DFT results

With r2SCAN, we obtain for Ni₃BeAlSi₅ in P3m1 a density of 4.56 g/cm³, a cohesive energy of 4.71 eV/atom and a states at Fermi level of 0.189 per eV per atom.
Calculations on CuZrTaS₅ in Cmc2₁ with r2SCAN yield a volume of 22.5 Å³ per atom.
With PET-MAD, on structures that it relaxed and DFT didn't, we obtain for the TaVO₅ (100) surface in P4/n (remark: on (100), O next to Ta, H to O) an energy of H2O's fragments side by side by a learned potential, which relaxed the structures of -1.01 eV.
With HSE06, as a correction to r2SCAN, we obtain for the (111) surface of Rb6Mg2O5 in P42/mnm (remark: a learned potential puts a cut that couldn't be used 0.06 J/m² lower) an ionisation energy by HSE06 at the most stable face of 3.23 eV and an electron affinity by HSE06 of 0.40 eV.